DFT results

formula & system & method & remark & segregation energy from a substitutional site in bulk Cu (negative if bound) [eV] \\
\hline
Pd at the fcc Cu Σ19(331)[1$\bar{1}$0] symmetric tilt grain boundary & replacing Cu at the most open boundary site, coverage of one solute atom per 1.11 nm² & r2SCAN & this method missed its lab check & -0.10 \\